First-principles data

| crystal | case | method | remark | result |
|---|---|---|---|---|
| bond-breaking step Si2H6* → SiH3SiH2* + H* on oxygen-precovered ruthenium (10-15), 8.9 O nm⁻² | 1.35 nm² surface supercell | harmonic transition-state theory on rev-vdW-DF2 | this method missed its lab check on clean surfaces' barriers; the search may have missed a lower arrangement of the layer; the barrier may be too low, as DFT didn't follow the whole path | log10 of the reaction probability per collision from the gas (300 °C, if the layer doesn't block it) 0.0 |
| reaction Mo((CH3)3CN)2(N(CH3)2)2* → Mo((CH3)3CN)2(CH3NCH2)(N(CH3)2)* + H* on Mo(110) precovered with 14.3 Si per nm² | 1.75 nm² surface supercell | harmonic transition-state theory on RPBE//rev-vdW-DF2 | - | log10 of the reaction probability per collision from the gas (300 °C) -32.4 |
| elementary step HI_ad → H_ad + I_ad on the Ir(111) surface in the presence of 2.9 coadsorbed CH2CHCH2 per nm² | 1.03 nm² surface supercell | harmonic transition-state theory on rev-vdW-DF2 | this method missed its lab check on clean surfaces' barriers; any barrier to entering the layer is left out; no saddle, as the path falls straight to the products | log10 of the reaction probability per collision from the gas (300 °C, if the layer doesn't block it) 0.0 |